Compound & System & Theory & Remark & Result \\
\hline
bare Cu(111) & I atom (bonded to 3 Cu of the surface) of reacted SiH2I2 (split into H2ISi (on Cu) and I (on Cu)), coverage 1.14 per nm² & r2SCAN on r2SCAN+rVV10 geometries & other products may be lower & initial-state Bader charge of I (no core hole) -0.32 e; q$_{Bader}$(I) with the core hole (hole charge included) 0.04 e; ΔN$_{Bader}$ of the adsorbate (core-hole state minus ground state, overestimates charge transfer) 0.72 \\
clean α-Al$_{2}$O$_{3}$(0001) slab & I atom (bonded to Al of the surface) of reacted HI (split into I (on Al) and H (on O)), surface coverage 0.73 nm⁻² & r2SCAN on r2SCAN+rVV10 geometries & other products may be lower & initial-state Bader charge of I (no core hole) -0.78 e; q$_{Bader}$(I) with the core hole (hole charge included) 0.07 e; ΔN$_{Bader}$ of the adsorbate (core-hole state minus ground state, overestimates charge transfer) 0.15 \\
0.25 ML O(hcp)/Ru(0001)-(2×2) & I atom (bonded to C, and to Ru of the surface) of intact adsorbed EtI, surface coverage 0.99 nm⁻² & r2SCAN on r2SCAN+rVV10 geometries & - & initial-state Bader charge of I (no core hole) 0.12 e; q$_{Bader}$(I) with the core hole (hole charge included) 0.33 e; ΔN$_{Bader}$ of the adsorbate (core-hole state minus ground state, overestimates charge transfer) 0.69 \\
Si(100)-(2×1), with one OH and one H on each dimer, and every OH on the same side of the row & I atom (bonded to Hf; one of 4 alike) of intact adsorbed HfI4, coverage 0.85 per nm² & r2SCAN on r2SCAN+rVV10 geometries & - & initial-state Bader charge of I (no core hole) -0.50 e; q$_{Bader}$(I) with the core hole (hole charge included) 0.14 e; ΔN$_{Bader}$ of the adsorbate (core-hole state minus ground state, overestimates charge transfer) 0.15; initial-state I 3d5/2 CLS range over like atoms (max − min) 0.49 eV \\